Computed values

vdW-DF-cx gives Zn6AuMn [P4/mmm] (ISPIN = 1) (remark: doubtful: it includes the strain energy of another functional's geometry) an energy relative to the FM-initialized state of 633.0 meV per Mn atom.